Computed values

According to PBEsol ΔSCF on r2SCAN+rVV10 geometries, a surface Hf atom (bonded to 6 O, and to O of the adsorbate; 3.0 Å below the adsorbate-free surface's top heavy atom) beside the adsorbed product of the step O-AlMe2* + H2O → O-AlMe(OH)* + CH4 (earlier: AlMe3 monomer binds at O-H and loses Me as CH4) on amorphous HfO2 with 6.7 OH groups/nm² (surface coverage 0.84 nm⁻²) (remark: its lab check passed, but had no case like this; one small patch, and a learned potential made the glass; its calibration, in a metal, may not carry over; the product may have lower forms; less sure for a transition metal in a compound) has a core-level Hf 4f7/2 binding energy (from the vacuum level of the adsorbate-free surface, calibrated to one measured line) of 20.64 eV.